GGA-PBEsol run on Pt3Ni [I4/mmm, #139], (100) facet, 5.7 Å film finished: surface energy = 2.30 J/m2
MS-PBEl run on HfAu5 [Cmmm], (010) surface, 12.0 Å film (remark: doubtful: it includes the strain energy of another functional's geometry) finished: surface energy = 0.96 J/m2